Simulation summary

aqueous-phase Si-N cleavage by HF + AcOH in Si(NH₂)₃-NH₂ (SiN cluster model), extra explicit H2O: 3, etchant: 1 mol/L, preassociated, mechanism: associative | PBE0-D3(BJ)/SMD//B3LYP-D4 (remark: this method missed its lab check; in ωB97M-V/SMD it lies below a neighboring minimum, so is no barrier from that side) | relative free energy of the second transition structure (H transfer) at 25 °C, with the sum of the isolated reactants set to zero -58.9 kJ/mol | Gibbs free energy of TS3 (Si-O bond formation) relative to the separated reactants at 25 °C -40.7 kJ/mol | ΔG_TS4 relative to the sum of the isolated reactants (H transfer, T = 25 °C) -53.9 kJ/mol
bare (111) face of copper, reaction C4H10O3P* + H2O → BuPO3H2 + OH* at a full inhibitor layer of butylphosphonic acid (bound by BuPO3H2 → PC4H10O3* + ½ H2; 5.4 per nm²), surface cell area 1.48 nm², p = 10 Pa | transition-state theory on optB88-vdW//r²SCAN+rVV10 (remark: r2SCAN+rVV10 missed its lab check on layers' densities and losses; other bonds change too) | log10 of the rate constant of the reverse reaction in s⁻¹ at 250 °C 8.7 | activation energy from the local Arrhenius slope for gaseous product desorption at 250 °C 1.59 eV | log10 of the first-order rate constant for desorption of the gaseous product in s⁻¹ at 250 °C 5.6 | log10 of the fraction of impinging molecules that react at 250 °C -13.7
gas-phase dissociation EtCHO⁺ → CH3CHCHO⁺ + H, parent molecule: propanal | ωB97M-V//ωB97X-D3(BJ) (remark: not checked against measurements) | E_diss at 0 K 2.60 eV
PbCuLa in P6₃/mmc, No. 194, r2SCAN-optimized geometry | PBEsol + Boltzmann transport with a constant mean free path (remark: the same calculation in r2SCAN missed its lab check; the mean Hall coefficient's sign depends on the scattering that is assumed; so anisotropic that a polycrystal's value can lie far from the mean) | ordinary Hall effect (OHE) coefficient in a weak a-axis magnetic field at 295 K (negative for electrons) -5.95 ×10⁻¹⁰ m³/C | low-field ordinary Hall coefficient R_H at 295 K for B ∥ c -0.082 ×10⁻¹⁰ m³/C | direction-averaged ordinary low-field Hall coefficient R_H at 295 K (negative for electrons) -4.00 ×10⁻¹⁰ m³/C